Simulation summary

* CuAl (No. 221): r2SCAN colour CIELAB (L*) 91, colour CIELAB (a*) -1, colour CIELAB (b*) -1, colour CIELAB (C*) 2
* Sr₂Au₅Ga₄ (No. 69): r2SCAN colour CIELAB (L*) 83, colour CIELAB (a*) 1, colour CIELAB (b*) 7, colour CIELAB (C*) 7
* BaPd₄F₁₂ (No. 229): r2SCAN colour CIELAB (L*) 72, colour CIELAB (a*) -8, colour CIELAB (b*) 2, colour CIELAB (C*) 8
* MgRh2Ga (P4/mmm): r2SCAN colour CIELAB (L*) 77, colour CIELAB (a*) 0.00, colour CIELAB (b*) 0.00, colour CIELAB (C*) 0.00
* SrMgPt₂Ge₂ (No. 164): r2SCAN colour CIELAB (L*) 79, colour CIELAB (a*) 3, colour CIELAB (b*) 19, colour CIELAB (C*) 19
* CaAgZn (No. 12): r2SCAN colour CIELAB (L*) 88, colour CIELAB (a*) -3, colour CIELAB (b*) 0.00, colour CIELAB (C*) 3
* Y2RhGa (P21/m): r2SCAN colour CIELAB (L*) 78, colour CIELAB (a*) -1, colour CIELAB (b*) 7, colour CIELAB (C*) 7
* V2MoB6 (P6/mmm): r2SCAN colour CIELAB (L*) 81, colour CIELAB (a*) 6, colour CIELAB (b*) 8, colour CIELAB (C*) 10
* Ag₆Au₅Sn (No. 71): r2SCAN colour CIELAB (L*) 92, colour CIELAB (a*) -1, colour CIELAB (b*) 9, colour CIELAB (C*) 9
* Zr₂GeC MAX phase (No. 194): r2SCAN colour CIELAB (L*) 77, colour CIELAB (a*) 0.00, colour CIELAB (b*) 1, colour CIELAB (C*) 1
* NdPt₂Ge₂ (No. 129): r2SCAN colour CIELAB (L*) 73, colour CIELAB (a*) 10, colour CIELAB (b*) 8, colour CIELAB (C*) 12
* PdPt₂ (No. 139): r2SCAN colour CIELAB (L*) 90, colour CIELAB (a*) 0.00, colour CIELAB (b*) 4, colour CIELAB (C*) 4